According to HISS, C on O's site with added H near the interface of amorphous Al2O3 on β-Ga2O3(-201) (0.8 Å into the β-Ga2O3 from interface 1) (remark: one site in one model; a metastable level in HSE06; the passivant doesn't stay bonded at the defect; includes a wider rearrangement of the stack; the same calculation in HSE06 missed its lab check) has a charge transition level (CTL) +4/+3 with the β-Ga2O3 VBM set to zero of 2.82 eV and a charge transition level (CTL) +3/+2 with the β-Ga2O3 VBM set to zero of 4.41 eV. At the hybrid DFT (HSE06) level, a single O vacancy in the near-interface region of an amorphous SiO2/(-201)-oriented β-Ga2O3 structure (1.0 Å into the β-Ga2O3 from interface 1, at a site bonded to 3 Ga + 1 Si) (remark: one site in one model; a metastable level; not converged with the cell's size; this method missed its lab check) shows a charge transition level (CTL) +2/+1 with the β-Ga2O3 VBM set to zero of 3.92 eV, a transition level below conduction band of β-Ga2O3 (+2/+1) of 0.27 eV, an E(+2/+1) − E_V, with E_V of amorphous SiO2 of 4.78 eV and an E_C − E_t (+2/+1, a-SiO2) of 2.69 eV.